First-principles data

Calculations on La₅O₁₂Y₃ (space group No. 24) with r2SCAN yield a powder d of 0.44 pm/V, a largest d with pump and harmonic polarised alike of 0.60 pm/V and a Miller ratio of 0.017 pm/V.
With r2SCAN, we obtain for AlMgRhZr (space group No. 216) a powder d of 79.2 pm/V, a largest d with pump and harmonic polarised alike of 108 pm/V, a refractive index of 4.517 and a Miller ratio of 0.011 pm/V.
Calculations on C₃Ca₃Se (space group No. 187) with r2SCAN yield a powder d of 4.45 pm/V, a largest d with pump and harmonic polarised alike of 6.45 pm/V and a Miller ratio of 0.060 pm/V.
With r2SCAN, we obtain for FNa₅O₁₆Si₄Y₄ (space group No. 82) a powder d of 0.11 pm/V, a largest d with pump and harmonic polarised alike of 0.15 pm/V and a Miller ratio of 0.015 pm/V.